Computed values

Q: What does rev-vdW-DF2 give for SnC6Si in Amm2 (+2% uniaxial strain along [010])?
A: The RI at 193 nm is 1.217 and the imaginary refractive index (193 nm) is 1.079.